Relaxed structures from a DFT study of interstitial Zn near the interface of amorphous Al2O3 on amorphous InGaZn4O7

They can include metastable forms and reference structures, such as a clean host or a free molecule. Learned potentials proposed many of the starting structures, and made any amorphous part.

A periodic cell (Al52Ga11In11O155Zn45, charge +2), relaxed in HSE06:
274
Lattice="11 0 0 0 11 0 0 0 25.5228" pbc="T T T"
Al 3.634 1.343 0.029
Zn 3.597 4.398 0.032
Zn 0.561 1.33 0.14
O 5.543 3.901 0.157
O 8.561 7.749 0.185
Al 10.693 4.59 0.334
Zn 2.28 6.949 0.32
Zn 10.527 7.903 0.381
Zn 5.106 8.648 0.369
Ga 6.663 0.501 0.495
In 7.562 5.828 0.634
O 7.015 9.732 0.583
O 3.218 8.828 0.767
Zn 8.631 2.32 1.388
O 3.011 5.611 1.424
O 6.034 7.203 1.432
O 3.985 1.854 1.693
O 10.441 1.565 1.803
O 7.772 4.008 2.044
O 6.889 1.371 2.104
O 10.86 4.483 2.125
O 0.878 7.602 2.085
In 7.75 8.456 2.111
In 5.731 3.194 2.225
Zn 4.47 6.531 2.361
Zn 1.367 5.705 2.535
O 8.711 6.627 2.62
Zn 2.368 8.884 2.575
Zn 10.681 10.9 2.733
Ga 3.076 0.96 3.028
O 9.53 9.364 2.965
O 1.683 10.687 3.013
Zn 0.344 2.787 3.133
O 4.881 4.867 3.276
Zn 10.462 7.663 3.458
In 8.945 4.812 3.614
O 3.804 7.916 3.617
O 6.968 9.584 3.653
Zn 6.312 0.641 3.834
O 2.181 2.425 3.802
O 4.398 10.995 3.865
O 5.518 2.535 4.337
O 1.949 5.452 4.426
Zn 5.28 8.967 4.407
In 3.452 3.859 4.587
Ga 8.653 10.009 4.604
O 10.203 3.396 4.673
O 10.283 0.16 4.762
Zn 5.787 5.69 4.774
O 0.943 8.402 4.82
Zn 2.603 7.288 5.036
Zn 1.083 10.364 4.992
O 9.947 6.345 5.072
O 7.593 4.993 5.283
O 7.671 0.434 5.355
O 6.361 7.34 5.516
Zn 4.23 0.407 5.747
In 0.383 4.821 5.708
Zn 9.401 1.544 5.898
Ga 8.146 6.868 5.853
O 8.901 8.672 5.883
In 6.413 3.198 6.129
O 4.631 4.667 6.055
O 2.364 0.149 6.22
O 5.115 9.682 6.238
In 10.788 7.962 6.509
O 1.755 3.554 6.664
O 3.224 7.657 6.838
Zn 6.621 10.799 6.891
O 5.34 1.44 7.012
Zn 1.469 1.632 6.986
O 8.173 2.486 7.129
Zn 5.21 7.95 7.085
O 0.527 6.149 7.399
Zn 2.755 9.543 7.451
O 10.655 1.397 7.572
O 8.606 6.86 7.749
O 0.799 9.23 7.71
Zn 4.618 5.096 7.955
O 6.155 3.953 8.164
Zn 2.238 6.816 8.265
Zn 4.161 1.172 8.543
Zn 9.682 2.832 8.506
Ga 1.927 3.807 8.508
Zn 7.274 5.496 8.503
O 5.691 6.753 8.545
O 6.906 10.028 8.626
Zn 0.047 10.758 8.575
Zn 6.917 2.229 8.699
O 2.488 2.084 8.862
Zn 10.264 5.686 8.877
O 3.828 10.281 8.913
In 8.212 8.521 8.977
O 3.06 5.109 9.081
O 8.728 4.539 9.313
O 0.332 3.926 9.408
O 9.508 10.015 9.659
O 5.61 1.4 9.925
O 2.542 7.642 9.945
O 8.51 2.05 10.028
Zn 5.66 10.35 10.111
O 1.137 10.921 10.184
O 10.608 6.893 10.326
Zn 5.514 7.32 10.385
Ga 8.693 0.342 10.669
O 7.516 7.649 10.742
In 2.834 9.611 10.663
In 1.998 1.682 10.932
Ga 8.329 3.709 10.971
Ga 1.22 7.204 11.118
Zn 3.467 5.102 11.238
Ga 5.285 2.525 11.331
O 4.848 8.958 11.267
Zn 10.794 9.84 11.333
O 3.591 3.174 11.382
O 6.568 3.867 11.414
Zn 0.351 4.426 11.357
Zn 9.116 6.86 11.616
O 7.255 10.7 11.657
O 3.227 0.288 11.871
O 9.503 4.793 11.903
O 4.947 6.185 11.909
O 9.946 0.452 11.987
O 1.257 8.779 12.031
O 1.724 5.701 12.11
O 0.707 2.726 12.235
O 9.509 8.609 12.531
Zn 7.575 8.883 12.46
Zn 6.436 5.326 12.829
O 5.475 1.479 12.946
O 8.344 2.27 13.048
Zn 4.693 7.877 12.981
Ga 7.2 0.837 13.145
Ga 10.196 1.903 13.08
Al 3.971 0.496 13.402
O 7.989 6.352 13.59
Zn 0.043 8.597 13.686
Zn 9.697 5.469 13.808
O 3.005 7.543 13.889
O 6.385 8.422 14.032
Al 2.059 6.043 14.063
Zn 1.676 2.669 14.153
O 2.794 4.396 14.248
O 0.237 6.666 14.234
Zn 4.525 3.174 14.251
O 4.214 9.984 14.341
O 0.202 1.339 14.448
O 3.277 1.679 14.393
O 6.23 4.209 14.408
O 9.989 3.762 14.594
O 7.201 10.774 14.638
Zn 7.995 3.333 14.787
O 1.234 9.677 14.807
Al 7.568 7.397 15.004
Al 2.836 8.928 14.968
Al 5.775 9.831 15.268
Al 0.355 0.041 15.564
O 9.075 7.847 15.844
O 7.903 1.889 16.038
O 4.309 5.737 16.018
O 1.819 6.01 15.961
O 9.707 10.445 15.975
Al 8.125 0.213 16.116
Al 5.878 4.875 16.095
Al 0.219 6.758 16.08
O 1.461 3.291 16.222
O 4.644 3.306 16.25
Al 10.742 3.837 16.185
Al 2.97 4.458 16.154
O 6.749 6.467 16.214
O 5.359 0.196 16.583
O 3.181 8.443 16.603
O 10.175 5.492 16.699
O 6.407 8.938 16.658
O 7.494 4.231 16.922
O 0.938 0.573 17.045
Al 9.752 8.987 16.991
O 0.368 8.243 17.057
Al 4.902 1.823 17.177
O 9.907 2.967 17.375
Al 3.516 6.496 17.444
Al 1.637 2.033 17.53
Al 8.64 5.381 17.641
Al 8.014 2.603 17.666
Al 6.42 7.472 17.788
O 7.739 10.924 17.828
O 3.311 1.569 17.944
O 3.038 4.742 17.934
Al 1.942 8.685 17.864
Al 6.074 10.253 18.004
O 6.22 2.419 18.274
O 5.046 6.522 18.43
O 7.787 6.614 18.572
O 2.429 7.214 18.638
O 9.535 9.428 18.694
O 2.236 10.072 18.86
O 1.137 2.941 18.953
O 5.912 8.811 19.044
O 8.834 1.879 19.15
Al 10.242 3.074 19.18
O 9.14 4.559 19.186
Al 8.956 0.118 19.291
O 5.107 0.173 19.334
Al 3.34 0.387 19.271
Al 2.517 4.186 19.498
Al 5.747 3.13 19.793
O 3.951 3.121 20.127
O 6.457 4.724 20.107
O 1.146 5.291 20.087
Al 5.194 5.956 20.096
Al 10.033 8.509 20.095
Al 8.161 5.65 20.207
O 0.757 8.417 20.161
O 10.695 0.248 20.295
Al 2.037 6.961 20.348
Al 1.206 10.155 20.444
O 9.328 7.014 20.486
O 3.575 5.593 20.644
Al 5.03 8.664 20.578
O 7.76 10.787 20.593
O 2.464 0.443 20.815
Al 6.119 0.362 20.886
O 10.574 3.023 20.989
O 3.312 8.343 20.986
O 5.901 2.08 21.195
O 5.863 7.189 21.19
Al 0.602 4.367 21.453
Al 10.765 1.414 21.704
O 9.55 9.194 21.675
O 5.291 10.006 21.662
Al 4.232 2.643 21.878
O 2.216 3.756 22.069
O 8.38 5.573 22.06
O 1.842 6.635 22.148
Al 9.04 7.313 22.214
Al 8.414 10.479 22.256
O 0.97 10.081 22.378
O 9.246 1.123 22.541
Al 3.298 5.348 22.52
Al 2.364 0.324 22.604
O 3.962 1.16 22.812
O 4.72 4.096 22.828
Al 2.982 8.078 22.751
O 6.845 0.322 23.008
O 1.079 1.614 22.976
O 10.803 4.825 22.978
O 7.639 7.959 23.01
Al 5.982 7.238 23.083
O 4.22 6.842 23.164
Al 8.976 4.588 23.349
O 10.443 7.501 23.302
O 7.574 3.391 23.398
Al 10.63 9.32 23.378
Al 5.077 10.571 23.393
Al 7.903 1.669 23.542
O 3.272 9.848 23.495
Al 0.826 6.36 23.656
Al 1.66 3.274 23.792
O 8.978 9.947 23.92
Al 6.061 4.229 23.987
O 2.296 5.104 24.1
O 5.767 8.876 24.095
O 6.537 5.895 24.211
O 1.936 7.879 24.214
Al 7.707 8.893 24.561
O 3.022 2.744 24.787
Al 2.132 9.573 25.004
O 5.062 0.405 25.094
O 0.399 3.173 25.104
O 9.082 4.748 25.131
O 0.31 9.554 25.093
O 8.021 1.486 25.266
O 0.361 6.151 25.429
O 2.193 0.316 25.516

A periodic cell (Al52Ga11In11O155Zn45, charge +1, net moment 1 μB), relaxed in HSE06:
274
Lattice="11 0 0 0 11 0 0 0 25.5228" pbc="T T T"
Al 3.626 1.341 0.02
Zn 3.583 4.399 0.037
Zn 0.554 1.332 0.152
O 5.525 3.889 0.153
O 8.557 7.752 0.175
Al 10.685 4.583 0.334
Zn 2.241 6.97 0.359
Zn 10.513 7.898 0.403
Zn 5.095 8.636 0.374
Ga 6.648 0.494 0.499
O 7.007 9.726 0.58
In 7.565 5.822 0.658
O 3.208 8.839 0.768
Zn 8.618 2.302 1.398
O 3.001 5.612 1.421
O 6.015 7.202 1.427
O 3.974 1.84 1.683
O 10.43 1.545 1.793
O 7.755 3.984 2.039
O 6.875 1.36 2.102
O 10.859 4.465 2.119
O 0.882 7.59 2.079
In 7.742 8.445 2.116
In 5.712 3.187 2.238
Zn 4.463 6.518 2.373
Zn 1.366 5.678 2.554
O 8.671 6.585 2.566
Zn 2.374 8.88 2.592
Zn 10.682 10.883 2.733
Ga 3.077 0.955 3.035
O 9.534 9.336 2.961
O 1.684 10.681 3
Zn 0.334 2.767 3.138
O 4.86 4.853 3.285
Zn 10.484 7.658 3.478
In 8.932 4.795 3.611
O 3.804 7.911 3.622
O 6.975 9.584 3.652
Zn 6.319 0.639 3.842
O 2.174 2.414 3.799
O 4.401 10.98 3.858
O 5.512 2.521 4.344
O 1.939 5.448 4.436
Zn 5.284 8.966 4.411
In 3.428 3.848 4.635
Ga 8.661 10.007 4.609
O 10.29 0.15 4.749
O 10.184 3.364 4.672
Zn 5.785 5.683 4.77
O 0.953 8.406 4.823
O 9.936 6.352 5.031
Zn 2.603 7.274 5.047
Zn 1.093 10.369 4.992
O 7.685 0.441 5.346
O 7.589 4.983 5.281
O 6.367 7.341 5.496
Zn 4.25 0.417 5.74
In 0.363 4.807 5.719
Ga 8.152 6.864 5.845
Zn 9.417 1.574 5.868
O 8.902 8.68 5.898
In 6.421 3.2 6.132
O 4.648 4.67 6.068
O 2.384 0.15 6.21
O 5.137 9.689 6.245
In 10.796 7.978 6.521
O 1.801 3.555 6.648
O 3.244 7.658 6.839
Zn 6.643 10.811 6.893
O 5.353 1.444 7.016
Zn 1.485 1.637 6.974
O 8.179 2.48 7.133
Zn 5.223 7.94 7.069
O 0.543 6.162 7.391
Zn 2.785 9.55 7.439
O 10.672 1.397 7.557
O 8.609 6.842 7.738
O 0.834 9.235 7.718
Zn 4.63 5.099 7.965
O 6.16 3.946 8.184
Zn 2.247 6.825 8.267
Zn 4.174 1.179 8.541
Zn 9.691 2.837 8.487
Ga 1.942 3.811 8.499
Zn 7.284 5.488 8.491
O 5.702 6.76 8.545
O 6.947 10.085 8.648
Zn 0.061 10.763 8.565
Zn 6.927 2.215 8.698
O 2.504 2.09 8.867
Zn 10.274 5.683 8.853
In 8.213 8.525 8.947
O 3.848 10.286 8.917
O 3.07 5.111 9.096
O 8.74 4.541 9.317
O 0.349 3.921 9.406
O 9.53 10 9.658
O 5.613 1.404 9.936
O 8.525 2.046 10.031
O 2.569 7.639 9.955
Zn 5.665 10.353 10.111
O 1.146 10.926 10.186
O 10.641 6.862 10.327
Zn 5.522 7.323 10.383
Ga 8.692 0.327 10.647
O 7.525 7.658 10.735
In 2.841 9.618 10.657
In 2.006 1.691 10.926
Ga 8.339 3.711 10.961
Ga 1.244 7.197 11.121
Zn 3.476 5.107 11.219
Ga 5.293 2.53 11.337
Zn 0.356 4.432 11.346
O 4.855 8.962 11.274
Zn 10.8 9.825 11.314
O 3.6 3.179 11.412
O 6.584 3.861 11.433
Zn 9.129 6.856 11.581
O 7.26 10.694 11.661
O 3.224 0.291 11.879
O 9.507 4.795 11.909
O 4.956 6.186 11.912
O 9.938 0.425 11.985
O 1.263 8.776 12.032
O 1.737 5.7 12.129
O 0.706 2.726 12.238
Zn 7.58 8.87 12.447
O 9.515 8.587 12.533
Zn 6.446 5.325 12.829
O 5.48 1.479 12.958
Zn 4.696 7.877 12.975
Ga 7.207 0.829 13.142
Ga 10.203 1.876 13.058
O 8.357 2.255 13.065
Al 3.972 0.502 13.404
O 7.982 6.351 13.604
Zn 0.052 8.595 13.678
Zn 9.7 5.484 13.801
O 3.013 7.545 13.9
O 6.384 8.428 14.038
Zn 1.671 2.676 14.143
Al 2.067 6.043 14.063
Zn 4.526 3.174 14.244
O 2.793 4.396 14.263
O 0.246 6.669 14.253
O 4.213 9.992 14.348
O 3.271 1.681 14.398
O 6.233 4.206 14.415
O 0.193 1.349 14.454
O 9.983 3.788 14.613
O 7.201 10.777 14.648
Zn 8.005 3.331 14.777
O 1.235 9.683 14.808
Al 7.561 7.399 15.006
Al 2.838 8.935 14.969
Al 5.776 9.832 15.267
Al 0.355 0.046 15.563
O 9.058 7.855 15.857
O 7.901 1.897 16.046
O 4.314 5.733 16.026
O 1.837 6.018 15.981
O 9.708 10.453 15.98
Al 8.125 0.221 16.119
Al 5.882 4.874 16.095
Al 0.234 6.758 16.093
O 1.457 3.295 16.23
O 4.64 3.303 16.25
Al 10.741 3.848 16.194
Al 2.976 4.45 16.16
O 6.746 6.469 16.222
O 5.355 0.198 16.587
O 3.178 8.452 16.607
O 10.185 5.505 16.725
O 6.388 8.938 16.665
O 7.49 4.238 16.935
O 0.936 0.576 17.046
Al 9.748 8.992 16.99
O 0.366 8.251 17.058
Al 4.898 1.823 17.177
O 9.906 2.973 17.381
Al 3.502 6.492 17.439
Al 1.633 2.036 17.533
Al 8.637 5.391 17.647
Al 8.01 2.612 17.669
Al 6.409 7.474 17.79
O 7.736 10.92 17.828
O 3.308 1.569 17.948
O 3.039 4.736 17.942
Al 1.94 8.691 17.864
Al 6.068 10.253 18.006
O 6.215 2.419 18.275
O 5.031 6.532 18.434
O 7.776 6.616 18.58
O 2.417 7.215 18.637
O 9.533 9.43 18.696
O 2.231 10.074 18.864
O 1.133 2.938 18.96
O 8.829 1.88 19.15
O 5.912 8.813 19.051
Al 10.237 3.077 19.182
O 9.13 4.56 19.192
Al 8.95 0.118 19.29
O 5.103 0.174 19.34
Al 3.336 0.389 19.277
Al 2.514 4.186 19.508
Al 5.741 3.127 19.794
O 3.946 3.113 20.13
O 6.447 4.721 20.105
O 1.135 5.293 20.085
Al 5.184 5.954 20.094
Al 10.028 8.508 20.095
Al 8.15 5.652 20.21
O 0.752 8.419 20.164
O 10.69 0.251 20.294
Al 2.03 6.961 20.348
Al 1.198 10.157 20.449
O 9.325 7.011 20.486
O 3.566 5.586 20.641
Al 5.027 8.658 20.579
O 7.756 10.786 20.591
O 2.459 0.439 20.82
Al 6.116 0.359 20.897
O 10.564 3.026 20.989
O 3.308 8.335 20.985
O 5.899 2.079 21.196
O 5.859 7.182 21.189
Al 0.591 4.371 21.453
Al 10.758 1.416 21.704
O 9.543 9.194 21.671
O 5.285 9.999 21.662
Al 4.232 2.638 21.881
O 2.205 3.756 22.059
O 8.368 5.574 22.059
O 1.836 6.634 22.146
Al 9.034 7.312 22.214
Al 8.41 10.477 22.255
O 0.958 10.083 22.381
O 9.237 1.124 22.538
Al 3.29 5.342 22.52
Al 2.355 0.323 22.611
O 3.957 1.154 22.809
O 4.715 4.093 22.825
Al 2.979 8.069 22.754
O 6.837 0.32 22.996
O 1.073 1.618 22.964
O 10.789 4.829 22.972
O 7.632 7.962 23.005
Al 5.979 7.23 23.088
O 4.218 6.832 23.159
O 10.441 7.5 23.294
O 7.563 3.389 23.394
Al 8.962 4.591 23.353
Al 10.624 9.315 23.385
Al 5.069 10.559 23.395
Al 7.893 1.667 23.542
O 3.266 9.838 23.487
Al 0.823 6.358 23.662
Al 1.654 3.273 23.788
O 8.971 9.947 23.916
Al 6.051 4.228 23.996
O 2.283 5.097 24.092
O 5.757 8.868 24.093
O 6.538 5.891 24.212
O 1.937 7.869 24.218
Al 7.701 8.891 24.564
O 3.019 2.745 24.776
Al 2.124 9.568 25.001
O 5.053 0.397 25.085
O 0.392 3.17 25.094
O 9.075 4.743 25.128
O 0.304 9.54 25.094
O 8.005 1.478 25.263
O 0.347 6.148 25.425
O 2.181 0.32 25.473

A periodic cell (Al52Ga11In11O155Zn44), relaxed in r2SCAN:
273
Lattice="11 0 0 0 11 0 0 0 25.5228" pbc="T T T"
O 2.179 0.31 0.015
Zn 3.571 4.392 0.04
Al 3.62 1.34 0.06
Zn 0.547 1.315 0.173
O 5.52 3.887 0.175
O 8.555 7.741 0.187
Al 10.682 4.57 0.347
Zn 2.264 6.95 0.358
Zn 10.518 7.894 0.406
Zn 5.092 8.637 0.382
Ga 6.65 0.5 0.521
O 7.008 9.729 0.593
In 7.551 5.809 0.651
O 3.214 8.833 0.797
Zn 8.615 2.312 1.436
O 2.991 5.594 1.444
O 6.014 7.191 1.447
O 3.956 1.849 1.724
O 10.423 1.554 1.825
O 6.872 1.36 2.139
O 7.748 3.995 2.068
O 10.845 4.464 2.141
O 0.874 7.595 2.087
In 7.745 8.447 2.123
In 5.691 3.186 2.266
Zn 4.455 6.515 2.385
Zn 1.348 5.693 2.568
O 8.719 6.612 2.607
Zn 2.36 8.881 2.615
Zn 10.69 10.888 2.764
O 9.532 9.355 2.968
O 1.662 10.667 3.043
Ga 3.052 0.94 3.069
Zn 0.329 2.768 3.157
O 4.841 4.859 3.315
Zn 10.461 7.652 3.483
In 8.932 4.807 3.643
O 3.793 7.903 3.632
O 6.953 9.584 3.657
O 2.147 2.411 3.818
Zn 6.29 0.623 3.871
O 4.386 10.962 3.868
O 5.475 2.51 4.367
O 1.926 5.456 4.445
Zn 5.281 8.932 4.439
Ga 8.636 10.016 4.612
O 10.185 3.361 4.697
In 3.403 3.833 4.678
O 10.269 0.159 4.777
Zn 5.736 5.708 4.803
O 0.916 8.368 4.824
O 9.929 6.315 5.078
Zn 2.594 7.283 5.064
Zn 1.036 10.324 5.089
O 7.557 5 5.288
O 7.659 0.439 5.373
O 6.324 7.348 5.543
In 0.361 4.805 5.748
Zn 4.263 0.408 5.763
Zn 9.415 1.571 5.905
Ga 8.104 6.864 5.893
O 8.874 8.653 5.851
O 4.627 4.676 6.095
O 2.39 0.168 6.186
In 6.415 3.197 6.153
O 5.158 9.702 6.233
In 10.741 7.933 6.546
O 1.819 3.558 6.634
O 3.236 7.702 6.839
O 5.37 1.431 7.027
Zn 1.505 1.622 7.005
Zn 6.662 10.795 6.955
O 8.191 2.501 7.127
Zn 5.244 8.044 7.189
O 0.542 6.151 7.423
Zn 2.7 9.562 7.47
O 10.678 1.469 7.562
O 0.721 9.39 7.556
O 8.643 6.866 7.761
Zn 4.66 5.112 7.994
O 6.181 3.959 8.18
Zn 2.283 6.785 8.237
Zn 9.696 2.887 8.521
Ga 1.972 3.809 8.505
Zn 4.198 1.136 8.562
Zn 7.303 5.495 8.605
O 5.72 6.753 8.554
O 6.86 9.88 8.626
Zn 0.008 10.832 8.602
Zn 6.963 2.26 8.745
O 2.521 2.076 8.823
Zn 10.266 5.691 8.942
O 3.83 10.258 8.87
O 3.085 5.128 9.079
In 8.332 8.518 9.091
O 0.375 3.964 9.395
O 8.754 4.522 9.358
O 9.518 10.113 9.719
O 5.636 1.39 9.928
O 2.454 7.693 9.875
O 8.55 2.05 9.994
Zn 5.785 10.38 10.22
O 1.163 10.926 10.16
O 10.496 7.07 10.263
Zn 5.574 7.355 10.388
In 2.876 9.614 10.656
Ga 8.743 0.425 10.812
O 7.52 7.698 10.818
In 2.019 1.692 10.922
Ga 8.361 3.628 11.111
Ga 1.14 7.259 11.069
Ga 5.302 2.556 11.326
O 3.6 3.2 11.329
O 6.554 3.922 11.296
Zn 3.461 5.128 11.254
O 4.873 8.977 11.27
Zn 0.378 4.431 11.38
Zn 10.849 9.937 11.412
Zn 9.1 6.884 11.734
O 7.265 10.824 11.749
O 3.294 0.31 11.829
O 9.543 4.862 11.866
O 4.944 6.212 11.854
O 1.704 5.757 12.044
O 1.282 8.803 12.039
O 10.023 0.524 12.09
O 0.754 2.736 12.182
Zn 7.603 9.034 12.541
O 9.515 8.679 12.555
O 8.405 2.436 12.797
Zn 6.428 5.309 12.791
O 5.49 1.534 12.954
Zn 4.71 7.846 12.978
Ga 10.222 2.061 13.185
Ga 7.254 1.093 13.3
Al 3.997 0.517 13.386
O 8.022 6.333 13.567
Zn 0.044 8.602 13.7
Zn 9.563 5.258 13.854
O 3.015 7.523 13.878
Al 2.001 6.054 14.045
O 6.391 8.398 14.024
Zn 1.659 2.721 14.132
Zn 4.48 3.217 14.182
O 2.758 4.431 14.22
O 0.204 6.679 14.188
O 6.023 4.309 14.305
O 4.221 9.98 14.301
O 0.285 1.276 14.412
O 3.26 1.696 14.355
O 10.464 3.717 14.379
O 7.225 10.75 14.583
O 1.255 9.643 14.83
Al 2.861 8.911 14.949
Al 7.581 7.362 14.974
Al 5.785 9.822 15.226
Al 0.382 0.024 15.56
O 9.066 7.854 15.832
O 7.949 1.883 15.867
Al 5.898 4.827 16.008
O 1.776 6.003 15.956
Al 0.159 6.743 16.018
O 9.734 10.426 15.957
Al 8.165 0.23 16.057
Al 10.78 3.803 16.095
Al 2.981 4.461 16.145
O 4.321 5.747 16.053
O 4.587 3.295 16.222
O 6.797 6.433 16.207
O 1.507 3.276 16.25
O 5.332 0.17 16.534
O 10.085 5.447 16.547
O 3.191 8.444 16.597
O 6.339 8.901 16.637
O 7.386 4.214 17.008
Al 9.744 8.984 16.983
O 0.918 0.553 17.07
Al 4.874 1.806 17.103
O 0.342 8.2 17.061
O 9.926 2.965 17.3
Al 1.632 2.021 17.526
Al 8.004 2.586 17.471
Al 3.53 6.486 17.467
Al 8.581 5.364 17.568
Al 6.424 7.449 17.768
Al 1.927 8.664 17.823
O 7.736 10.872 17.766
O 3.304 1.542 17.931
O 3.035 4.748 17.949
Al 6.06 10.222 17.949
O 6.197 2.318 18.219
O 5.044 6.547 18.468
O 7.801 6.618 18.563
O 2.429 7.223 18.646
O 9.542 9.431 18.694
O 2.202 10.04 18.85
O 1.131 2.923 18.965
O 8.815 1.877 19.051
Al 10.214 3.075 19.113
O 9.188 4.59 19.136
O 5.973 8.806 19.054
Al 8.932 0.123 19.233
Al 3.319 0.35 19.237
O 5.076 0.108 19.309
Al 2.508 4.17 19.495
Al 5.769 3.097 19.713
O 3.965 3.112 20.114
O 6.471 4.692 20.086
O 1.14 5.299 20.087
Al 5.204 5.925 20.105
Al 10.022 8.506 20.094
Al 8.182 5.637 20.164
O 0.744 8.402 20.199
O 10.692 0.247 20.299
Al 2.027 6.964 20.349
Al 1.193 10.144 20.436
O 9.334 7.004 20.492
Al 5.05 8.644 20.564
O 7.769 10.804 20.579
O 3.578 5.582 20.659
Al 6.105 0.331 20.807
O 2.47 0.417 20.803
O 10.526 3.028 20.962
O 3.326 8.339 20.996
O 5.924 2.047 21.143
O 5.867 7.164 21.205
Al 0.566 4.362 21.431
Al 10.748 1.427 21.683
O 9.535 9.191 21.68
O 5.324 9.989 21.662
Al 4.289 2.616 21.843
O 8.369 5.552 22.049
O 2.179 3.764 22.06
O 1.84 6.641 22.161
Al 9.032 7.295 22.215
Al 8.407 10.488 22.251
O 0.976 10.058 22.391
Al 3.287 5.33 22.515
Al 2.368 0.314 22.59
O 9.244 1.128 22.554
O 3.977 1.148 22.791
O 4.717 4.07 22.824
Al 2.983 8.07 22.761
O 1.077 1.605 22.957
O 10.788 4.816 22.978
O 7.637 7.937 23.027
O 6.854 0.308 23.058
Al 5.976 7.22 23.09
O 4.215 6.823 23.181
Al 8.961 4.572 23.345
O 10.438 7.491 23.31
O 7.555 3.372 23.411
Al 10.623 9.313 23.381
Al 5.09 10.574 23.39
O 3.277 9.845 23.509
Al 7.907 1.655 23.576
Al 0.822 6.35 23.666
Al 1.652 3.254 23.779
O 8.976 9.945 23.925
Al 6.042 4.21 24.001
O 2.287 5.087 24.108
O 5.76 8.864 24.108
O 6.529 5.875 24.221
O 1.943 7.867 24.242
Al 7.701 8.892 24.566
O 3.02 2.729 24.783
Al 2.129 9.567 25.02
O 5.051 0.408 25.109
O 0.393 3.151 25.11
O 9.072 4.727 25.135
O 0.302 9.543 25.107
O 8.026 1.483 25.305
O 0.348 6.136 25.44
